Calculated properties

| formula | symmetry | functional | result |
|---|---|---|---|
| Au2 Mg3 Pd3 | Pmmm | r2SCAN meta-GGA | 4d orbital population per Pd atom (occupied states) 9.6; centroid of the occupied Pd 4d PDOS (EF = 0) -2.85 eV; 5d orbital population per Au atom (occupied states) 9.8; centroid of the occupied Au 5d PDOS (EF = 0) -4.99 eV |
| Ag1 Pt2 Rh1 | R-3m | r2SCAN meta-GGA | 4d orbital population per Rh atom (occupied states) 8.2; centroid of the occupied Rh 4d PDOS (EF = 0) -2.71 eV; 5d orbital population per Pt atom (occupied states) 9.0; centroid of the occupied Pt 5d PDOS (EF = 0) -3.35 eV; 4d orbital population per Ag atom (occupied states) 9.8; centroid of the occupied Ag 4d PDOS (EF = 0) -4.59 eV |
| Al1 Mn1 Nb1 | Imma | r2SCAN meta-GGA | 4d orbital population per Nb atom (occupied states) 4.4; centroid of the occupied Nb 4d PDOS (EF = 0) -1.80 eV; 3d orbital population per Mn atom (occupied states) 5.6; centroid of the occupied Mn 3d PDOS (EF = 0) -2.98 eV; 3p orbital population per Al atom (occupied states) 2.5; centroid of the occupied Al 3p PDOS (EF = 0) -3.27 eV |
| Na3 Nb1 Pb2 Se6 | C2/m | r2SCAN+rVV10 | 6s orbital population per Pb atom (occupied states) 1.9; centre of gravity of the occupied Pb 6s states with respect to the top of the valence band -7.38 eV; 6p orbital population per Pb atom (occupied states) 1.7; 4d orbital population per Nb atom (occupied states) 3.8; 4p orbital population per Se atom (occupied states) 4.7; centre of gravity of the occupied Se 4p states with respect to the top of the valence band -2.59 eV |
| Bi2Ge2Se5 | P-3m1 | r2SCAN+rVV10 | 6s orbital population per Bi atom (occupied states) 2.0; centre of gravity of the occupied Bi 6s states with respect to the top of the valence band -10.71 eV; 6p orbital population per Bi atom (occupied states) 2.4; 4s orbital population per Ge atom (occupied states) 1.9; centre of gravity of the occupied Ge 4s states with respect to the top of the valence band -6.94 eV; 4p orbital population per Ge atom (occupied states) 1.9 |
| Ca2 Ga2 Ge1 O7 | P21 | r2SCAN meta-GGA | 4p orbital population per Ge atom (occupied states) 1.0; centre of gravity of the occupied Ge 4p states with respect to the top of the valence band -3.68 eV; 2p orbital population per O atom (occupied states) 5.1; centre of gravity of the occupied O 2p states with respect to the top of the valence band -1.86 eV |
| I6 Rb2 Tl1 V1 | R-3 | r2SCAN+U+rVV10 | 4p orbital population per Rb atom (occupied states) 6.0; centre of gravity of the occupied Rb 4p states with respect to the top of the valence band -10.29 eV; 6s orbital population per Tl atom (occupied states) 1.9; centre of gravity of the occupied Tl 6s states with respect to the top of the valence band -4.04 eV; 6p orbital population per Tl atom (occupied states) 1.0; 3d orbital population per V atom (occupied states) 3.5 |
| Mo1 Ni1 P1 | Pnma | r2SCAN meta-GGA | 4d orbital population per Mo atom (occupied states) 5.5; centroid of the occupied Mo 4d PDOS (EF = 0) -3.21 eV; 3d orbital population per Ni atom (occupied states) 8.8; centroid of the occupied Ni 3d PDOS (EF = 0) -2.83 eV; 3p orbital population per P atom (occupied states) 3.6; centroid of the occupied P 3p PDOS (EF = 0) -6.00 eV |